DFT results

Crystal & Symmetry & Case & Theory & Remark & Result \\
\hline
gaseous IrO2F & - & name: fluorodioxoiridium & ωB97M-V//ωB97X-D3(BJ) & - & change in the cation's energy on relaxing from the neutral's geometry -0.27 eV; change in the anion's energy on relaxing from the neutral's geometry -0.30 eV \\
gas-phase dissociative electron attachment e⁻ + MoCpH(CO)2 → MoH(CO)2 + Cp⁻ & - & - & ωB97M-V//ωB97X-D3(BJ) & not checked against measurements; a ground state's spin is unsure & thermochemical threshold energy at 0 K 2.57 eV \\
Al adatom on free-standing monolayer h-BN & - & - & HSE06 & the conduction band edge is a weakly bound state; such values missed their lab check & transition level below conduction band (+1/0) 3.18 eV; transition level below conduction band (0/-1) 0.27 eV \\
dissociative electron ionisation of an isolated BCl₂(OH) molecule giving neutral BCl(OH), Cl⁺ and 2 outgoing electrons & - & - & CCSD(T)//ωB97X-D3(BJ) & not checked against measurements & thermochemical threshold energy at 0 K 18.01 eV \\
gaseous Nb(NtBu)⁻ & - & triplet, anion of: (tert-butylimido)niobium & B2GP-PLYP-D3(BJ)//ωB97X-D3(BJ) & the singlet is spin-contaminated, so the true gap is probably about twice this; spin-contaminated & electronic energy of the singlet relative to the triplet 0.24 eV \\
the aqueous cleavage of the Si-Si bond of SiH(SiH3)2-SiH3 (a cluster model of silicon) by H3PO4 & - & 3 further explicit waters, etchant at 1 mol/L, direct path with no adduct & ωB97M-V/C-PCM//B3LYP-D4 & this method missed its lab check & Gibbs energy barrier at 25 °C (largest rise from the reactants or any minimum reached first) 151.4 kJ/mol; log10 of the Eyring rate per bond in s⁻¹ (25 °C, 1 mol/L of etchant) -13.7 \\
Cl–Ag pair (neutral atoms, isolated) & - & Φ = V/V_C, with V_C the bare-nucleus Coulomb repulsion, lowest electronic state found & scalar-relativistic r2SCAN & not checked against measurements & screening function (1.2 Å apart) 0.00460; screening function (1.3 Å apart) 0.00314; screening function (1.4 Å apart) 0.00206; screening function (1.5 Å apart) 0.00126; screening function (1.6 Å apart) 0.000669; screening function (1.8 Å apart) -7.54e-05 \\
amorphous ternary oxide containing indium and gallium in a mole ratio of 1 to 1 & - & O atom (bonded to 1 In and 2 Ga at 1.82 to 2.26 Å), pristine structure from quench run 3 & r²SCAN & such values missed their lab check; a learned potential made the glass & quadrupole coupling C_Q of ¹⁷O 6.41 MHz; field-gradient asymmetry η 0.21 \\
H_i in a-In-Ga-Zn-O (In:Ga:Zn = 10:1:1) & - & mean over 16 sites with 2 In around the site, Fermi level at the conduction band minimum, against ½H2 & HSE06 & a learned potential made the glass; not checked against measurements & formation energy (charge -1, counting only the hydride at -1) 1.42 eV \\
gas-phase reaction SiCl(CH3)3 + Si(OH)(OSiH3)3 → Si(CH3)3(OSi(OSiH3)3) + HCl & - & second reactant: a molecular model of a lone silanol; surface modeled: silica & PBE0-D3(BJ)//ωB97X-D3(BJ) & not checked against measurements & activation enthalpy at 298 K (from separated reactants, singlet path) 95.3 kJ/mol \\
Hf/N-terminated HfN(100) with adsorbed CH₃CH₂CH₃ & - & - & detailed balance with unit sticking on rev-vdW-DF2 & this method missed its lab check on binding energies; the program warned about an electronic state & log10 of the desorption rate constant in s⁻¹ (200 °C) 11.8; log10 of the desorption rate constant in s⁻¹ (300 °C) 12.4; log10 of the desorption rate constant in s⁻¹ (400 °C) 12.8 \\
a-La₂Si₂O₇ & - & reaction Si-O + H2O → Si-OH + H-O of one molecule with one Si-O bond, for cleavage of one typical Si–O bond of length 1.64 Å, Si center bound to 4 O, departing O bound to 1 Si and 2 La, angles at O of 95° and 118° to the bond & rev-vdW-DF2 on r2SCAN+rVV10 geometries & barely checked against measurements; a learned potential made the glass; other bonds change too; probably about 0.2 eV too low, to judge by coupled cluster on molecules; the search is unsure in glasses with a metal; the highest of 3 saddles; a higher saddle may lie on the way & transition-state energy (relative to the free gas and the empty glass) 1.18 eV \\
5-layer stack of WSe2 in AbA BcB CbC AcA CbC stacking & - & registry given bottom first, anions in caps & r2SCAN+rVV10 & - & lattice constant (fixed at the lone layer's) 3.303 Å \\
Si vacancy near the interface of HfO2/SiO2 on Si0.75Ge0.25(001) strained to Si & - & 7.3 Å into the Si0.75Ge0.25 from interface 1, the upper (001) face of Si0.75Ge0.25 against SiO2, at a site bonded to 2 Ge + 2 Si & HISS & one site in one model; shallow levels aren't counted; a nearby site is lower; a lower state of another sort isn't counted; a charge may be bound only by the small cell & stable charge with the Fermi level at the VBM of Si0.75Ge0.25 1 e; stable charge with the Fermi level at the CBM of Si0.75Ge0.25 -4 e \\
RhAl & Pm-3m & interstitial Al, Al-Al dumbbell on Al's site, oriented about ⟨01-1⟩ & PBEsol + dilute-defect thermodynamics & not checked against measurements & effective (Arrhenius) formation energy at 300 °C (stoichiometric crystal) 7.79 eV; effective (Arrhenius) formation energy at 300 °C (0.2 at.% excess Al) 6.86 eV; effective (Arrhenius) formation energy at 300 °C (0.2 at.% excess Rh) 8.75 eV \\
hydrogenated amorphous silicon, with 10% H (modelled as H12Si108) & - & reaction Si-H + H2 → Si-H + H2 of one molecule with one Si-H bond, mean over 3 typical bonds & rev-vdW-DF2 on r2SCAN+rVV10 geometries & barely checked against measurements; a learned potential made the glass; probably about 0.2 eV too low, to judge by coupled cluster on molecules & activation barrier (from the molecule's lowest state beside the bond) 2.21 eV \\
two layers of pseudomorphic W on Ta(110) & - & - & r2SCAN+rVV10 & the added element's arrangement is assumed & work function 4.8 eV \\
bare CoSi2(111), ending in a Si-Co-Si trilayer & - & C atom (bonded to H and 2 C, and to Si of the surface) of intact adsorbed MgCp2, coverage 0.91 per nm² & RPBE ΔSCF on r2SCAN+rVV10 geometries & not checked against measurements; partly dissociated, with a bond stretched by over 18% & core-level C 1s binding-energy shift (relative to C bonded to H, 2 C and Mg in gaseous MgCp2, after adding the adsorbate-free surface's work function) -0.47 eV \\
gas-phase reaction ZrCl(OMe)3 → Zr(OMe)3 + Cl & - & - & ωB97M(2)//PBE0-D3(BJ) & not checked against measurements & bond dissociation enthalpy at 298 K 500.5 kJ/mol \\
zinc blende Ge₀.₅Si₀.₅ & F4̄3m, no. 216 & Mg on the Si site, ordered cell, defect charge -2, defect density 1e20 cm⁻³, scattering by free carriers not included & PBEsol (partly with r2SCAN force constants) + T-matrix and Boltzmann transport & the same calculation in r2SCAN missed its lab check on dopants that give free carriers; the change in the bonds probably reaches beyond the atoms calculated; the real, disordered material conducts heat much less well & mean phonon-defect scattering rate from the mass change alone (0.5 THz) 3.2e-05 ns⁻¹; mean phonon-defect scattering rate from the mass change alone (1 THz) 0.00056 ns⁻¹; mean phonon-defect scattering rate from the mass change alone (1.5 THz) 0.0033 ns⁻¹; mean phonon-defect scattering rate from the mass change alone (2 THz) 0.017 ns⁻¹; mean phonon-defect scattering rate from the mass change alone (3 THz) 0.19 ns⁻¹; mean phonon-defect scattering rate from the mass change alone (4 THz) 0.15 ns⁻¹ \\
amorphous mixed oxide of indium, gallium and zinc in the atomic proportions 1:4:1 & - & Ga atom (neighbours O at 1.93, 1.95, 1.98 and 2.02 Å; H at 1.56 Å; nearest metal Ga at 3.01 Å; 1.56 Å from the defect) at interstitial H (charge -1; as H on metal; nearest metals Ga at 1.6 Å, Zn at 2.5 Å, Ga at 2.7 Å, In at 2.9 Å and In at 3.3 Å) & r2SCAN ΔSCF & not checked against measurements; a learned potential made the glass; usually not the lowest form at this charge; without the cell's charged background, about 0.2 eV higher per unit of positive charge & core-level Ga 2p binding-energy shift (relative to its element's mean in the defect-free film) -0.34 eV \\
gas-phase dissociative ionization e⁻ + Ta(NtBu)(OH) → Ta(NtBu)⁺ + OH + 2 e⁻ & - & - & ωB97M-V//ωB97X-D3(BJ) & not checked against measurements; spin-contaminated; a ground state's spin is unsure & thermochemical threshold energy at 0 K 12.01 eV \\
C (carbon) & Fd3̄m, no. 227 & substitutional vanadium impurity, defect charge -1, spin moment 2 μ_B, concentration 1·10²⁰ cm⁻³, neglecting scattering by free electrons and holes & r2SCAN + T-matrix and Boltzmann transport & this method missed its lab check on dopants that give free carriers; leaves out scattering by the defect's spin or reorientation & mean phonon-defect scattering rate from the force-constant change alone (4 THz) 0.58 ns⁻¹; mean phonon-defect scattering rate from the force-constant change alone (6 THz) 3.4 ns⁻¹; mean phonon-defect scattering rate from the force-constant change alone (8 THz) 15 ns⁻¹; mean phonon-defect scattering rate from the force-constant change alone (12 THz) 350 ns⁻¹; mean phonon-defect scattering rate from the force-constant change alone (16 THz) 180 ns⁻¹; mean phonon-defect scattering rate from the force-constant change alone (24 THz) 110 ns⁻¹ \\
hydroxylated monoclinic ZrO2(-111), with 4.5 bridging OH per nm² & - & MoO2Cl2 adsorbed on a full inhibitor layer of ethanol (bound by EtOH + OH* → C2H5O* + H2O; 4.5 per nm²), 1.33 nm² cell & transition-state theory on ωB97M-V//r2SCAN+rVV10 & not checked against measurements; with estimated vibrations & Arrhenius activation energy of molecular desorption (400 °C) 2.06 eV; log10 of the rate constant of molecular desorption in s⁻¹ (250 °C) -1.2; log10 of the rate constant of molecular desorption in s⁻¹ (400 °C) 3.2; log10 of the rate constant of molecular desorption in s⁻¹ (550 °C) 6.0 \\
the reaction Cu(dmap)* → Cu(CH3N(CH3)CH2C(CH3)O)* + H* on Al-terminated θ-CuAl2(001) & - & dmap: 1-dimethylamino-2-propoxide & RPBE//rev-vdW-DF2 & the barrier may be too low, as DFT didn't follow the whole path & activation barrier from the adsorbed reactant 1.53 eV \\
gas-phase reaction Hf(CH3O)3Cp + cyclo[OSiH2OSiH2OSiH2] → Hf(OSiH2OSiH2OSiH2OCH3)(CH3O)2Cp & - & second reactant: a molecular model of a siloxane ring of three Si; surface modeled: silica & r2SCAN-D4//ωB97X-D3(BJ) & not checked against measurements; the new group bends back onto the metal, which a surface may not allow; a species has a lower, rearranged form; the bond is only partly broken in the product & reaction enthalpy at 298 K -54.6 kJ/mol \\
CHCHC* → CCHC* + H* on Rh(111) precovered with 4.0 C/nm² & - & surface cell area 1.01 nm² & harmonic transition-state theory on RPBE//rev-vdW-DF2 & the layer rearranges into a higher form than its reference, and a lower one may exist & log10 of the forward rate constant in s⁻¹ (200 °C) 5.7; log10 of the forward rate constant in s⁻¹ (300 °C) 7.0; log10 of the forward rate constant in s⁻¹ (400 °C) 7.9; log10 of the backward rate constant in s⁻¹ (300 °C, per site at unit coverages) 9.1 \\
ZrO₂ (polar orthorhombic, No. 29) doped with Ga and Nb on 6.25% and 6.25% of the cation sites respectively & - & 0 GPa, Zr₂₈Ga₂Nb₂O₆₄ quasirandom supercell, single configuration, single domain, 1-axis on the long axis, 3-axis on the polarization vector as defined from cubic fluorite & PBEsol & not checked against measurements & piezoelectric constant e33 -1.73 C/m²; piezoelectric constant e31 -2.28 C/m²; piezoelectric constant e32 -2.09 C/m²; piezoelectric constant e15 -0.35 C/m²; piezoelectric constant e24 0.94 C/m² \\
aqueous reaction Si(NH2)3(N(CH3)2) + H3PO4 → CH3(NHCH3) + Si(NH2)3(OP(O)(OH)2) & - & 1 M undissociated species in pure water, implicit solvent only & ωB97M-V/SMD//B3LYP-D4 & checked against only a few measurements & Gibbs energy of reaction at 25 °C -103.0 kJ/mol; electronic energy of reaction -118.1 kJ/mol \\
reaction cyclo[C(CH)CCHCHCH]* → cyclo[CCCHCHCH]* + CH* on Al/Sc-terminated Al3Sc(111) & - & - & harmonic transition-state theory on RPBE//rev-vdW-DF2 & - & log10 of the forward rate constant in s⁻¹ (200 °C) -0.7; log10 of the forward rate constant in s⁻¹ (300 °C) 1.6; log10 of the forward rate constant in s⁻¹ (400 °C) 3.3; log10 of the backward rate constant in s⁻¹ (300 °C, per site at unit coverages) 4.3 \\
Ca–Y pair (neutral atoms, isolated) & - & lowest-energy state found, separate α and β spatial orbitals & scalar-relativistic MP2 & unlike r2SCAN's & net number of unpaired spins (0.7 Å apart) 1; net number of unpaired spins (0.8 Å apart) 1; net number of unpaired spins (2 Å apart) 1; net number of unpaired spins (2.6 Å apart) 3; net number of unpaired spins (2.8 Å apart) 3 \\
RhCp(CO)2 adsorbed on Si-terminated MnP-type RhSi(011) (axes b < a < c) & - & - & rev-vdW-DF2 & this method missed its lab check on binding energies; some starts fell apart, so it may be short-lived & harmonic free energy of adsorption at 10 Pa (200 °C) -0.54 eV; harmonic free energy of adsorption at 10 Pa (300 °C) -0.25 eV; harmonic free energy of adsorption at 10 Pa (400 °C) 0.04 eV \\